Calculated properties

1. SiH₂Cl₂* → SiHCl₂* + H* over RuSi(110) in the CsCl structure type, Ru/Si-terminated, carrying 3.1 PF₃/nm², simulation cell of 0.97 nm² in the surface plane: r²SCAN+rVV10//rev-vdW-DF2 (remark: the same calculation in rev-vdW-DF2 missed its lab check on clean surfaces' barriers; it may split as it lands) activation barrier from the adsorbed reactant 0.23 eV
2. non-crystalline InGaZnO₄, Zn atom (bonded to 3 O; to 4 O without the defect; 2.16 Å from the defect) at an O vacancy with one H 4.0 Å away (charge -1; as H on metal; the missing O was bonded to 1 In, 1 Ga and 1 Zn; the metals nearest to the vacant site are Ga at 1.4 Å, In at 1.7 Å, Zn at 2.2 Å, Zn at 3.3 Å and In at 3.5 Å): r2SCAN (remark: not checked against measurements; a learned potential made the glass; metals trap two of the electrons, and in HSE06 such forms are almost never as stable as charge +1; without the cell's charged background, about 0.2 eV higher per unit of positive charge; with the core hole its sign may differ) initial-state Zn 1s binding-energy shift (relative to its element's mean in the defect-free film) 0.74 eV, initial-state Zn 1s binding-energy shift (relative to the same atom without the defect) 0.78 eV